We ran HSE06 on Ir3SnPb2 [R32] and found that its ΔH$_f$ is 0.00 eV/atom.
When orthorhombic Ag$_2$InF$_5$ [Immm, orthorhombic] is calculated with optPBE-vdW, the ΔH$_f$ is -1.88 eV/atom.
When hexagonal LaFCl$_2$ [P6$_3$/mmc, hexagonal] is calculated with PET-MAD-S 1.6+D3(BJ) (machine-learned potential), the ΔH$_f$ is -3.39 eV/atom.
When rhombohedral InGa$_2$BSb$_4$ [R3m, rhombohedral] is calculated with PBEsol, the ΔH$_f$ is 0.17 eV/atom.